Calculated properties

K6BiSbS8 (Cm), Sr substituting for K (site 1 of 4), 16.7% Sr / WC / net spin moment of the cell 1 μB / largest spin moment on one atom 0.131 μB
W2Mo2S7Se (Cm), Sb-for-W substitution (site 2 of 2), 1 in 4 / PBE+D3(BJ) (remark: doubtful) / net spin moment of the cell 0.118 μB / largest spin moment on one atom 0.018 μB
GeSiO4 (P2_1/c), Bi-for-Ge substitution, 1 in 8 / DFT (PBEsol) / net spin moment of the cell 0.924 μB / largest spin moment on one atom 0.212 μB
HfZrO4 (Pmn2_1), Sc-for-Zr substitution, 1 in 4 / r2SCANh (remark: doubtful) / net spin moment of the cell 0.500 μB / largest spin moment on one atom 0.083 μB
GaAl5N6 (P31m), neutral antisite Ga on the N sublattice (site 1 of 3), 36-atom cell / DFT (PBE) / net spin moment of the cell 1.999 μB
cotunnite-type CaH2 (Pnma), neutral F interstitial, 24-atom cell / DFT (PBE) / net spin moment of the cell 1 μB / largest spin moment on one atom 0.071 μB
GdCl3 (P63/m), Sr substituting for Gd, 16.7% Sr / LAK / net spin moment of the cell 34.02 μB / largest spin moment on one atom 6.719 μB
open-framework Si (Si24), neutral vacancy (site 1 of 3), 36-atom cell / DFT (r2SCAN) (remark: doubtful: the moment doesn't fit the electron count, so bands are partly filled on this k-mesh) / net spin moment of the cell 1.558 μB / largest spin moment on one atom 0.229 μB
Ge3Si3N8 (Pm), neutral N vacancy (site 5 of 8), 28-atom cell / DFT (PBEsol) (remark: doubtful) / net spin moment of the cell 0.386 μB / largest spin moment on one atom 0.041 μB
MgZn2O3 (Pmm2), Ag-for-Zn substitution (site 3 of 3), 12.5% Ag / r2SCAN+D3(BJ)-ATM / net spin moment of the cell 1 μB / largest spin moment on one atom 0.279 μB
In2Ga3Sb5 (Cm), neutral Ga vacancy (site 2 of 3), 30-atom cell / DFT (PBE) (remark: doubtful: the moment doesn't fit the electron count, so bands are partly filled on this k-mesh) / net spin moment of the cell 1.186 μB / largest spin moment on one atom 0.084 μB
wurtzite CdSe (P6_3mc), Bi-for-Se substitution, 1 in 18 / DFT (PBEsol) (remark: doubtful: the moment doesn't fit the electron count, so bands are partly filled on this k-mesh) / net spin moment of the cell 0.752 μB / largest spin moment on one atom 0.185 μB
InGa3Al2P2As4 (P1), neutral Al vacancy (site 3 of 4), 24-atom cell / DFT (r2SCAN) (remark: doubtful: the moment doesn't fit the electron count, so bands are partly filled on this k-mesh) / net spin moment of the cell 0.749 μB / largest spin moment on one atom 0.143 μB
SnPtS2Se2 (P3m1), Bi substituting for Pt (site 2 of 2), 16.7% Bi / PBE+D3(BJ) (remark: doubtful) / net spin moment of the cell 0.136 μB / largest spin moment on one atom 0.014 μB
alpha-PbO2 (Pbcn), neutral Pb vacancy, 24-atom cell / DFT (LDA) / net spin moment of the cell 4.031 μB / largest spin moment on one atom 0.656 μB
HfSiO4 (Cmmm), neutral Si vacancy, 24-atom cell / DFT (PBE) / net spin moment of the cell 3.971 μB / largest spin moment on one atom 0.464 μB
GeSn5N8 (F-43m), neutral N vacancy (next to 1 Ge and 3 Sn), 28-atom cell / DFT (PBE) (remark: doubtful) / net spin moment of the cell 0.435 μB / largest spin moment on one atom 0.102 μB
GeSi5 (Imm2), Mg-for-Si substitution (next to 2 Ge and 2 Si), 1 in 25 / r2SCAN+rVV10 (remark: doubtful: the moment doesn't fit the electron count, so bands are partly filled on this k-mesh) / net spin moment of the cell 0.733 μB / largest spin moment on one atom 0.107 μB
MgTaNbO6 (P-42_1m), Mo-for-Nb substitution, 1 in 4 / DFT (r2SCAN) / net spin moment of the cell 1 μB
Ga5AlAs6 (R3), neutral As vacancy (site 4 of 4), 48-atom cell / DFT (PBEsol) (remark: doubtful) / net spin moment of the cell 0.132 μB / largest spin moment on one atom 0.008 μB
GaAlP2 (Pmn2_1), neutral Al vacancy, 32-atom cell / hybrid DFT (HSE06) (remark: doubtful) / net spin moment of the cell 3 μB
NiAs-type CrTe, Br-for-Te substitution, 5.56% Br / HSEsol / net spin moment of the cell 73 μB / largest spin moment on one atom 4.087 μB
CdZnTe2 (P-4m2), Sb substituting for Cd, 1 in 8 / DFT (PBEsol) (remark: doubtful) / net spin moment of the cell 0.247 μB / largest spin moment on one atom 0.143 μB
Mg5ZnO6 (Amm2), neutral Zn vacancy, 48-atom cell / optB86b-vdW (remark: doubtful) / net spin moment of the cell 0.002 μB
BiNbO4 (Pnna), N-for-O substitution (2-fold site), 1 in 32 / r2SCAN+D3(BJ) / net spin moment of the cell 1 μB / largest spin moment on one atom 0.646 μB
Li2Be2GeS (P4mm), neutral Ge vacancy, 24-atom cell / PBE+D3(BJ) (remark: doubtful: the moment doesn't fit the electron count, so bands are partly filled on this k-mesh) / net spin moment of the cell 0.888 μB / largest spin moment on one atom 0.070 μB
MnAl2O4 spinel (Fd-3m), Bi substituting for Mn, 1 in 8 / DFT (PBE) / net spin moment of the cell 4.074 μB / largest spin moment on one atom 3.857 μB
SnGe3Si2N8 (Pm), neutral N interstitial, 28-atom cell / vdW-DF2 / net spin moment of the cell 1 μB / largest spin moment on one atom 0.521 μB
W2S3Se (P3m1), neutral W vacancy (next to 3 S and 3 Se), 24-atom cell / PBE+D3(BJ) (remark: doubtful: the moment doesn't fit the electron count, so bands are partly filled on this k-mesh) / net spin moment of the cell 1.127 μB / largest spin moment on one atom 0.155 μB
Sr2NiMoO6 (I4/m), N-for-O substitution (4-fold site), 16.7% N / PW91 / net spin moment of the cell 1 μB / largest spin moment on one atom 0.802 μB
Mo2S3Se (P3m1), neutral Mo vacancy (next to 6 S), 24-atom cell / PBE+D3(BJ) (remark: doubtful: the moment doesn't fit the electron count, so bands are partly filled on this k-mesh) / net spin moment of the cell 1.811 μB / largest spin moment on one atom 0.250 μB
LiNbO3-type MgSiO3, neutral Si vacancy, 40-atom cell / rSCAN / net spin moment of the cell 4 μB / largest spin moment on one atom 0.462 μB